Calculated properties

Task: estimate the GGA-PBEsol result for AgAl3As2Te2 [#115] (biaxially strained by +1.6% in the (100) plane, cell otherwise fixed).
Answer: elastic strain energy 5.722 meV per atom and half-trace of the in-plane stress tensor (compression negative) 2.112 GPa

Task: estimate the BEEF-vdW result for open-framework Si (Si24) [#63] (+1.6% axial strain along [010] at fixed cross-section).
Answer: elastic strain energy 3.225 meV per atom and uniaxial stress (tension positive) 2.969 GPa

Task: estimate the GGA-PBEsol result for Ga7P3As3Sb [#160] (under uniaxial strain of -1.2% in the [0001] direction).
Answer: elastic strain energy 1.337 meV per atom and uniaxial stress (tension positive) -1.593 GPa

Q: What does r2SCAN-L give for Al3PAs2 [P3m1] (+2% uniaxial strain along [1-100], other dimensions held)?
A: The elastic strain energy is 3.607 meV per atom and the uniaxial stress (tension positive) is 2.798 GPa.

Q: What does LDA give for Al5PBi2Sb2 [#160] ((0001) in-plane biaxial strain of -0.8%)?
A: The elastic strain energy is 1.341 meV per atom and the half-trace of the in-plane stress tensor (compression negative) is -0.946 GPa.

Q: What does GGA-PBEsol give for InGa2AlAs4 [#25] (biaxially strained by +2.4% in the (100) plane, cell otherwise fixed)?
A: The elastic strain energy is 13.15 meV per atom and the half-trace of the in-plane stress tensor (compression negative) is 3.464 GPa.

Q: What does LDA give for stannite Cu2ZnGeSe4 [I-42m] (-3.6% uniaxial strain along [100], other dimensions held)?
A: The elastic strain energy is 8.807 meV per atom and the uniaxial stress (tension positive) is -3.820 GPa.

Q: What does vdW-DF give for 4H-ZnS (under uniaxial strain of +1% in the [0001] direction)?
A: The elastic strain energy is 0.786 meV per atom and the uniaxial stress (tension positive) is 1.144 GPa.

Q: What does CHGNet 0.3.0 (machine-learned potential) give for Sc2GaN3 [#71] ((001) in-plane biaxial strain of +2.4%)?
A: The elastic strain energy is 10.73 meV per atom and the half-trace of the in-plane stress tensor (compression negative) is 6.721 GPa.

Q: What does LDA give for BeHgS2 [P-4m2] (-2.25% uniaxial strain along [001], other dimensions held)?
A: The elastic strain energy is 4.032 meV per atom and the uniaxial stress (tension positive) is -2.934 GPa.

Q: What does GFN1-xTB (tight binding) give for Al4P3As [I-42m] (-1.2% uniaxial strain along [001])?
A: The elastic strain energy is 0.605 meV per atom and the uniaxial stress (tension positive) is -0.734 GPa.

Q: What does r2SCAN+rVV10 give for 2H-MoTe2 [P63/mmc] (+1.2% shear strain between [11-20] and [0001])?
A: The elastic strain energy is 0.213 meV per atom and the shearing stress is 0.220 GPa.

Q: What does r²SCAN give for rock-salt SrSe [#225] ((001) in-plane biaxial strain of -3.6%)?
A: The elastic strain energy is 33.79 meV per atom and the half-trace of the in-plane stress tensor (compression negative) is -5.261 GPa.

Task: estimate the GGA-PBEsol result for GaAl3P2Sb2 [#115] (+2% axial strain along [001] at fixed cross-section).
Answer: elastic strain energy 2.835 meV per atom and uniaxial stress (tension positive) 1.859 GPa

Q: What does PET-OMat-S (machine-learned potential) give for WMn2Pt [#123] (under uniaxial strain of +1.6% in the [110] direction)?
A: The elastic strain energy is 1.562 meV per atom and the uniaxial stress (tension positive) is 2.412 GPa.

Q: What does GGA-PBEsol give for Rb2Li2TeSe [#74] (under uniaxial strain of -1% in the [001] direction)?
A: The elastic strain energy is 0.215 meV per atom and the uniaxial stress (tension positive) is -0.243 GPa.

Q: What does GGA-PBEsol give for Ba2LaTaO6 [#148] ((10-10) in-plane biaxial strain of -2.4%)?
A: The elastic strain energy is 9.004 meV per atom and the half-trace of the in-plane stress tensor (compression negative) is -4.287 GPa.

Task: estimate the MACE-MPA-0+D3(BJ) (machine-learned potential) result for wolframite-type NiMoO4 [#13] (biaxially strained by -3% in the (001) plane, cell otherwise fixed) (remark: not the ground state).
Answer: elastic strain energy 25.28 meV per atom and half-trace of the in-plane stress tensor (compression negative) -13.65 GPa

Q: What does PET-OMAD-S (machine-learned potential) give for ordered Sc0.5In0.5N [#166] ((0001) in-plane biaxial strain of +0.8%)?
A: The elastic strain energy is 1.917 meV per atom and the half-trace of the in-plane stress tensor (compression negative) is 3.200 GPa.

Q: What does SevenNet-0+D3(BJ) (machine-learned potential) give for YTeH [P-6m2] (-3.6% uniaxial strain along [0001], other dimensions held)?
A: The elastic strain energy is 11.70 meV per atom and the uniaxial stress (tension positive) is -5.664 GPa.

Q: What does GFN1-xTB (tight binding) give for 2H-WSe2 (biaxially strained by +2.25% in the (0001) plane, cell otherwise fixed)?
A: The elastic strain energy is 11.77 meV per atom and the half-trace of the in-plane stress tensor (compression negative) is 4.288 GPa.

Q: What does PET-MAD-S 1.6 (machine-learned potential) give for Ca2HfZrSbP3 [#6] ((001) in-plane biaxial strain of +0.5%)?
A: The elastic strain energy is 0.491 meV per atom and the half-trace of the in-plane stress tensor (compression negative) is 0.689 GPa.

Q: What does PET-OMAD-S (machine-learned potential) give for CdSiN2 [#122] ((001) in-plane biaxial strain of -0.75%)?
A: The elastic strain energy is 0.860 meV per atom and the half-trace of the in-plane stress tensor (compression negative) is -1.574 GPa.

Q: What does PBEsol+U give for rhombohedral BaTiO3 [#160] ((0001) in-plane biaxial strain of +1.6%) (remark: doubtful)?
A: The elastic strain energy is 6.837 meV per atom and the half-trace of the in-plane stress tensor (compression negative) is 5.713 GPa.

Q: What does PET-OMat-S+D3(BJ) (machine-learned potential) give for CaSn2Se3 [#71] (applied [001]–[010] shear of +2.25%)?
A: The elastic strain energy is 0.574 meV per atom and the shearing stress is 0.311 GPa.

Task: estimate the HISS result for PbSi2CGe2 [#156] ((11-20) in-plane biaxial strain of +3%).
Answer: elastic strain energy 23.64 meV per atom and half-trace of the in-plane stress tensor (compression negative) 6.054 GPa

Q: What does rev-vdW-DF2 give for ordered W0.5Mo0.5S2 [#187] (biaxially strained by +4.5% in the (0001) plane, cell otherwise fixed)?
A: The elastic strain energy is 59.16 meV per atom and the half-trace of the in-plane stress tensor (compression negative) is 10.74 GPa.

Q: What does GGA-PBEsol give for Ba2CaWO6 [#12] (under uniaxial strain of -2% in the [001] direction)?
A: The elastic strain energy is 3.005 meV per atom and the uniaxial stress (tension positive) is -3.287 GPa.

Task: estimate the PET-OMat-S (machine-learned potential) result for In2Ga3NAs4 [#160] ((0001) in-plane biaxial strain of +2%).
Answer: elastic strain energy 7.359 meV per atom and half-trace of the in-plane stress tensor (compression negative) 2.408 GPa

Task: estimate the r²SCAN result for Sr3Al2As4 [C2/c] (+1.5% biaxial strain in the (100) plane).
Answer: elastic strain energy 3.605 meV per atom and half-trace of the in-plane stress tensor (compression negative) 1.369 GPa

Task: estimate the r²SCAN result for AuCuAl2Se4 [#82] (applied [100]–[001] shear of +3.38%).
Answer: elastic strain energy 1.025 meV per atom and shearing stress 0.566 GPa

Q: What does rev-vdW-DF2 give for NaIn2GaI4 [#10] (under uniaxial strain of -1.5% in the [001] direction)?
A: The elastic strain energy is 0.357 meV per atom and the uniaxial stress (tension positive) is -0.187 GPa.